Simulation summary

r²SCAN predicts that the (21-30) surface of Y6MoSb2 in P-62m has a specific surface energy of 0.96 J m-2.

GGA-PBEsol gives the (21-32) surface of Na2O2 in P-62m (remark: may be polar) a specific surface energy of 0.66 J m-2.

r²SCAN predicts that MgTaIrZn(210) in F-43m, #216 has a specific surface energy of 1.91 J m-2.

r2SCAN+rVV10 predicts that Y2ThO4ClF(01-13) in P-3m1, #164 has a specific surface energy of 0.84 J m-2.